Computed values

According to r2SCAN meta-GGA, the H(i)–Al(Ge) center in hexagonal GeO2 (charge-state-specific ground-state geometry) (remark: not checked against measurements) has a defect relaxation volume for q = 0 of 4.7 Å^3, a strain derivative of the formation energy in charge state 0 under tensile biaxial strain in the (001) plane of -18 meV/%, a rate of change of the formation energy with uniaxial-stress tensile strain along [100], q = 0, lowest value over orientations of -23 meV/% and a maximum ∂E_form/∂ε over orientations, uniaxial tension along [100] with lateral relaxation, charge state 0 of 14 meV/%.
According to r2SCAN+rVV10//rev-vdW-DF2, the reaction Hf(HBr)N* → HfN* + HBr* on Hf/N-terminated HfN(100) (remark: the same calculation in rev-vdW-DF2 missed its lab check; freeing the products takes more than this barrier; a reactant or product has no intact minimum; further bonds break past the saddle) has an energy barrier for the surface reaction from the adsorbed initial state of 0.25 eV.